Simulation summary

According to r2SCAN+rVV10, Y-substituted m-phase Hf0.5Zr0.5O2 (P21/c) with an Y cation fraction of 18.8% and a compensating O-vacancy fraction of 4.69% (stress-free, one quasi-random Hf13Zr13Y6O61 cell) has a monoclinic angle of 98.5 degrees and a volume per cation site of 35.64 Å³.